Simulation summary

| crystal | symmetry | case | method | remark | result |
|---|---|---|---|---|---|
| Au2Ca | Imma, No. 74 | - | RPBE + Boltzmann transport | the same calculation in r2SCAN missed its lab check | EMFP at 295 K, ∥ a (ρλ product / phonon-limited resistivity) 11.1 nm; phonon-limited electron mean free path at 295 K along the b axis, calculated as ρλ divided by the phonon-limited resistivity 9.55 nm; electron mean free path λ along c at 295 K, from the ρλ product and the phonon-limited resistivity 10.3 nm; electron mean free path along [100], weighted by contribution to the current, at 295 K 11.8 nm; b-axis electron mean free path at 295 K (current-weighted average) 10.2 nm; electron mean free path along [001], weighted by contribution to the current, at 295 K 10.8 nm |
| Al3Os2 | I4/mmm, No. 139 | freestanding 2.2 nm thick membrane with (110) surface orientation, made, 10-atomic-layer film with current flowing along [1-1-1] at 300 K | PBEsol + non-self-consistent spin-orbit coupling on rescaled r²SCAN geometries | not checked against measurements | Sharvin conductance per width G_Sh/W at a Fermi-level offset of -0.2 eV 9.61 G₀/nm; Sharvin conductance per width G_Sh/W at a Fermi-level offset of -0.1 eV 8.24 G₀/nm; Sharvin conductance per width G_Sh/W at a Fermi-level offset of +0.1 eV 5.87 G₀/nm; Sharvin conductance per width G_Sh/W at a Fermi-level offset of +0.2 eV 4.76 G₀/nm |
| beta-trisilicon tetranitride | - | Si_{N}–Al_{Si}, nitrogen site having 3 silicon neighbours, mean distance 1.73 Å, excess of spin-up over spin-down worth 0 μB at charge +2 and 1 μB at charge +1 | DD-r²SCAN | it has rearranged away from the named sites; one charge is never the lowest (negative U) | (1+/2+) double donor level above the valence band 2.23 eV; (1+/2+) double donor level below the conduction band 4.72 eV |
| GaP (gallium monophosphide) | - | V_{P}–Zn_{Ga}, charge +1, spin 1/2, about C3v symmetry, nucleus: P with 4 Ga at 2.32 to 2.39 Å, 2.32 Å from the atom with the most spin, mean of 3 alike | HSE06 | this charge is never the stable one; the isotropic part lacks core polarization | isotropic hfcc a(³¹P) 9.02 MHz; dipolar ³¹P hyperfine coupling T (A∥ = A_iso + 2T) 7.46 MHz |
| amorphous Ga-Zn oxide (Ga:Zn = 2:1) | - | O atom (neighbours Ga at 1.86 Å (which has 4 O), Ga at 1.89 Å (4 O), Ga at 1.95 Å (3 O); 3.18 Å from the defect) at an O vacancy (charge 0; the missing O was bonded to 2 Ga and 1 Zn; nearest metals Zn at 1.6 Å, Ga at 1.7 Å, Ga at 2.4 Å, Ga at 3.1 Å and Ga at 3.2 Å) | r2SCAN | such values missed their lab check; a learned potential made the glass | ¹⁷O QCC (C_Q) 5.18 MHz; asymmetry η_Q of the quadrupole coupling tensor 0.24 |
| initially clean Al(111) surface with O at a coverage of 10.9 × 10¹⁴ cm⁻² | - | recoil ejection of O from the surface, single trajectory, O bonded to 3 Al atoms of the slab and 0.02 Å lower than the highest atom, given 10.81 eV of kinetic energy along the outward normal, 0.83 nm² supercell, T = 0 K | r²SCAN molecular dynamics | - | restoring force F acting on the recoiling O atom at 57.97 fs 0.52 eV/Å; restoring force F acting on the recoiling O atom at 73.2 fs 0.34 eV/Å |
| InP (indium monophosphide) | - | V_{In}–Si_{In}, charge -1, spin 1/2, about C1 symmetry, nucleus: In with 4 P at 2.55 to 2.57 Å, 2.56 Å from the atom with the most spin | r²SCAN on HSE06 geometries | the isotropic part lacks core polarization; in a test radical the isotropic part was over 25% off the all-electron value | Fermi contact hyperfine parameter a of ¹¹⁵In -80.7 MHz; axial component of the ¹¹⁵In hyperfine tensor, (A∥ − a_iso)/2 -1.51 MHz |
| isolated Cr adatom on a 1T-HfS2 monolayer | - | - | rev-vdW-DF2 | the same calculation in r2SCAN+rVV10 missed its lab check on metal adatoms; a closer site of lower spin may have been missed | atomic adsorption energy with respect to the isolated atom (negative means binding) -2.686 eV |
| interstitial oxygen in amorphous indium gallium zinc oxide (In:Ga:Zn = 4:1:1) | - | where the defect of charge 0 is a peroxide species, first O coordinated to Zn at 2.01 Å and In at 2.21 and 2.65 Å, second to In at 2.20 and 2.26 Å | DD-PBE0 | a learned potential made the glass; not checked against measurements, and a related check on crystals missed; one site in one model; includes a lasting rearrangement of the glass | (2-/0) transition level below the conduction band 0.74 eV |
| saddle point for the gas-phase SiCl2(OCH3)2 + CH3OH → SiCl(OCH3)3 + HCl protonolysis reaction | - | singlet-state reaction | ωB97X-D3(BJ) | - | r(H–Cl) for the bond being formed 1.93 angstrom; forming-bond H-Cl Mayer BO 0.20 |
| hydroxylated α-quartz SiO2(10-10) with 7.6 vicinal silanol groups per nm² | - | C atom (in C2H6In; bonded to 3 H and In; one of 2 alike) of the adsorbed product of the step O-H* + InMe3 → O-InMe2* + CH4, adsorbed at an areal density of 0.76/nm² | PBEsol ΔSCF on r²SCAN+rVV10 geometries | not checked against measurements; the product may have lower forms | shift in carbon 1s binding energy from that of carbon bonded to 3 H and In in trimethylindium vapour -0.02 eV |
| W2C | P-31m | Sn migration by the vacancy mechanism, on W's site, paired with a vacancy of W | RPBE on r²SCAN geometries | not checked against measurements; activation energies built on it missed their lab check | in-plane migration barrier, (001) plane 3.67 eV; upper bound on the migration barrier for three-dimensional diffusion 3.98 eV; highest saddle-point energy for solute jumps, relative to the most stable solute–vacancy pair 3.67 eV |
| Si (elemental silicon) | - | Te_{Si}–Au_{Si}, charge +1, spin 1, about C3v symmetry, nucleus: Si with 4 Si at 2.35 to 2.36 Å, 7.71 Å from the atom with the most spin, mean of 6 alike | HSE06 | the ground state is unsure; the isotropic part lacks core polarization | ²⁹Si HFC A_xx (principal value of smallest magnitude) -2.31 MHz; intermediate-magnitude principal value of the ²⁹Si hyperfine tensor -2.44 MHz; largest-magnitude principal component of A(²⁹Si) -5.47 MHz |
| TaC (tantalum(IV) carbide) | Fm-3m, No. 225 | In diffusing by the vacancy mechanism, substitutional on the C site, paired with V_C | optB86b-vdW on r²SCAN geometries | not checked against measurements | solute–vacancy binding enthalpy at 0 K (positive when the pair is bound) 0.22 eV |
| TaSi2 (tantalum disilicide) | P6_222, No. 180 | Sb diffusing by the vacancy mechanism, substitutional on the Si site, paired with V_Si | r2SCAN | - | QTAIM charge of Sb in the ground-state configuration -0.41 e; magnetic moment of the antimony atom in the minimum-energy configuration 0 μ_B; defect-induced volume change upon relaxation, lowest-energy state 7.1 Å^3; d_min(Sb-Ta) in the lowest-energy configuration 2.65 angstrom; d_min(Sb-Si) in the lowest-energy configuration 2.69 angstrom |
| amorphous Ga-Zn oxide (Ga:Zn = 5:1) | - | metal atom (of those within 4 Å) whose 1s level changes most at interstitial H (charge +1) | HSE06 on r²SCAN geometries | such values missed their lab check; a learned potential made the glass; some sites include a lasting rearrangement of the glass | site-averaged ⁶⁷Zn quadrupolar coupling magnitude abs(C_Q) over 3 sites bonded to 5 O 13.5 MHz; mean absolute ⁷¹Ga NQCC (C_Q) across 22 sites where that atom is Ga 20.6 MHz; minimum absolute ⁷¹Ga quadrupolar coupling constant C_Q among 22 sites where that atom is Ga 10.3 MHz; magnitude of the strongest ⁷¹Ga NMR quadrupolar coupling C_Q among 22 such Ga sites 33.8 MHz; 1σ spread in the absolute ⁷¹Ga quadrupole coupling constant C_Q across 22 sites where the atom is Ga 6.7 MHz; mean magnitude of the ⁷¹Ga quadrupole coupling constant C_Q over the 16 sites bonded to 4 O 22.0 MHz |
| bare Pt(111) | - | recoil ejection of Pt from the surface, kick along the outward normal to the Pt atom, which has 9 Pt-Pt bonds to the surface and is outermost, 0.80 nm² cell at 0 K | r2SCAN | - | mean length of the Pt-Pt bonds anchoring it to the surface, before the kick 2.78 angstrom; Bader charge on the kicked Pt atom before the kick -0.05 e; mean partial charge from Bader analysis on the platinum attached to it before momentum transfer -0.02 e |
| amorphous In-Ga-Zn oxide (In:Ga:Zn = 3:1:1) | - | Zn atom (with a share of the trapped electrons; neighbours O at 1.98, 2.02 and 2.06 Å; nearest metal In at 2.55 Å; 1.66 Å from the defect) at an O vacancy holding one H (charge -1; as H on metal; the missing O was bonded to 2 In and 2 Zn; nearest metals Zn at 1.7 Å, In at 1.9 Å, Zn at 2.2 Å, In at 2.4 Å and Zn at 3.3 Å) | LAK ΔSCF on r²SCAN geometries | not checked against measurements; a learned potential made the glass; it may ionize in a larger cell; metals trap two of the electrons, and in HSE06 such forms are almost never as stable as charge +1; without the cell's charged background, about 0.2 eV higher per unit of positive charge | core-electron binding energy shift ΔCEBE of Zn 2p from the Zn mean in the defect-free film -0.17 eV |
| reaction Ru(chd)(CO)3* + O* → Ru(CO)3* + cyclo[CH(O)CH2CH2CHCHCH]* on Ru(10-15) | - | chd: 1,3-cyclohexadiene | optB88-vdW//rev-vdW-DF2 | the same calculation in rev-vdW-DF2 missed its lab check; the barrier may be far too high, as the path may not begin at the reactant's lowest pose; only an estimate, as no saddle converged | activation energy relative to the separately adsorbed reactants 2.84 eV |
| clean (0001) surface of cobalt | - | surface Co atom (bonded to 9 Co, and to C of the adsorbate; 0.2 Å above the adsorbate-free surface's top heavy atom) beside intact adsorbed MgCp2, adsorbed at an areal density of 1.19/nm² | r²SCAN+rVV10 | partly dissociated, with a bond stretched by over 18%; at best metastable, as a reacted form is lower | Co-Co bond length (min) 2.42 angstrom; max. Co-Co bond distance 2.55 angstrom; surface–adsorbate Co–C bond length 2.37 angstrom |
| an extra Co atom in amorphous sp²-bonded BN | - | charge -1, Fermi level at mid-gap, mean over cells' lowest sites | HSE06 on r²SCAN geometries | not checked against measurements; the glass is a bond-switching model; the guest binds to a flaw of the glass in some cells; the glass settled further in some cells | incorporation energy relative to an isolated Co atom -2.85 eV |
| clean (110) surface of molybdenum | - | band of the skeletal bend at N bonded to two C and two Mo (mixed with the antisymmetric Mo-N stretch of N bonded to two C and two Mo; the lower in wavenumber of 2 such; one mode per cell) at the reacting site after the step SiMe3(NMe2) → SiMe3* + NMe2*, lateral cell size 1.1 nm² | r²SCAN+rVV10 | not checked against measurements; the product may have lower forms | per-cell infrared absorption intensity for light polarized normal to the surface 0.0 km/mol |
| 4H-carborundum | - | Ti_{Si}–Sc_{Si}, 4H polytype, charge 0, spin 1/2, on the quasi-cubic site of Si and the quasi-cubic site of Si, about C1 symmetry, nucleus: C with 4 Si at 1.90 to 1.93 Å, 3.19 Å from the atom with the most spin | PBEsol on HSE06 geometries | - | ¹³C isotropic hyperfine parameter a_iso 2.40 MHz; ¹³C anisotropic hyperfine parameter b (A∥ = a + 2b) 3.63 MHz; Voronoi spin population of the atom 0.033 electrons |
| AlN (aluminium nitride) | - | H_{i}–V_{Al}, charge -1, C1 but nearly Cs symmetry, local vibrational mode: the highest of 3, mainly a stretch of N-H | r2SCAN | - | harmonic frequency ω 3272 cm⁻¹; harmonic vibrational frequency of the deuterated defect (H → D) 2389 cm⁻¹; ν̃_harm (¹⁴N → ¹⁵N at an N 1.03 Å from the defect H) 3265 cm⁻¹ |
| c-boron nitride | - | Fe_{B} defect, defect charge -1, spin moment 4 μ_B, concentration 1·10²⁰ cm⁻³, neglecting scattering by free electrons and holes | r²SCAN + T-matrix and Boltzmann transport | this method missed its lab check on dopants that give free carriers; the defect's scattering is probably a little low; leaves out scattering by the defect's spin or reorientation | mean phonon-defect scattering rate τ⁻¹ at a frequency of 3 THz 0.76 ns⁻¹; mean phonon-defect scattering rate τ⁻¹ at a frequency of 4 THz 4.5 ns⁻¹; mean phonon-defect scattering rate τ⁻¹ at a frequency of 6 THz 550 ns⁻¹; mean phonon-defect scattering rate τ⁻¹ at a frequency of 8 THz 190 ns⁻¹; mean phonon-defect scattering rate τ⁻¹ at a frequency of 12 THz 79 ns⁻¹; mean phonon-defect scattering rate τ⁻¹ at a frequency of 16 THz 120 ns⁻¹ |
| gaseous SiHBr2 | - | name: dibromosilyl radical | G0W0@ωB97X-D3(BJ)//ωB97X-D3(BJ) | not checked against measurements | E_B of occupied level 7 (numbered from the HOMO, degenerate levels grouped) 13.5 eV; E_B of occupied level 8 (numbered from the HOMO, degenerate levels grouped) 13.8 eV; E_B of occupied level 9 (numbered from the HOMO, degenerate levels grouped) 17.1 eV; E_B of occupied level 10 (numbered from the HOMO, degenerate levels grouped) 17.7 eV; E_B of occupied level 11 (numbered from the HOMO, degenerate levels grouped) 24.4 eV; E_B of occupied level 12 (numbered from the HOMO, degenerate levels grouped) 25.0 eV |
| CH3CHCHC* dissociation to CH2CHCHC* and H* on NiSi(010) with mixed Ni/Si termination (indexed with b < a < c) | - | - | harmonic transition-state theory on optB88-vdW//rev-vdW-DF2 | the same calculation in rev-vdW-DF2 missed its lab check on barriers | log₁₀ of the forward rate constant k_f (s⁻¹) at 200 °C 2.9; log₁₀ of the forward rate constant k_f (s⁻¹) at 300 °C 4.7; log₁₀ of the forward rate constant k_f (s⁻¹) at 400 °C 5.9; log10 of the site-normalized backward rate constant in s⁻¹ at unit coverages, 300 °C 4.2 |
| self-trapped holes (a peroxide at charge +2) in amorphous In-Ga-Zn oxide (In:Ga:Zn = 4:2:3) | - | - | r2SCAN | a learned potential made the glass; not checked against measurements, and a related check on crystals missed | std. dev. of the (+2/0) CTL over VBM sites 0.16 eV; site-to-site standard deviation of the +2/0 thermodynamic transition level measured from the valence band maximum (sites at the valence band edge) 0.17 eV |
| beta-Ga2O3 | C2/m | Hf on Ga's site next to a vacancy of O, on the Ga site with 6 O neighbours at a mean 2.00 Å and the O site with 4 Ga neighbours at a mean 2.01 Å, net spin 1 μB at charge +2 and 0 μB at charge +1, in a metastable form at charge +2 and +1 | HISS | one charge is never the lowest (negative U); the pair isn't bound at some charges; the host also self-traps holes; such values missed their lab check | emission FWHM at 0 K for hole capture in charge state +1 0.52 eV |
| MoSi2 (moly disilicide) | I4/mmm, No. 139 | Pd diffusing by the vacancy mechanism, substitutional on the Mo site, paired with V_Mo | PBEsol on r²SCAN geometries | the same calculation in r2SCAN missed its lab check; may not be converged with the cell's size; an upper bound | Q at fixed vacancy concentration 5.92 eV |
| ferroelectric orthorhombic hafnium(IV) oxide | - | Zr_{Hf}–Sc_{Hf}, charge 0, spin 1/2, about C1 symmetry, nucleus: O with 1 Zr at 2.02 Å, 1 Hf at 2.10 Å and 1 Sc at 2.16 Å, 2.69 Å from the atom with the most spin | HSE06 | the electron may be partly the host's own | p-projected spin magnetization within the atom's PAW sphere 0.030 electrons |
| breakdown of CCCHCO already adsorbed on iridium (100) into CHCC* and CO* | - | - | r²SCAN+rVV10//rev-vdW-DF2 | the same calculation in rev-vdW-DF2 missed its lab check | activation energy (E_a) relative to the adsorbed reactant state 0.85 eV |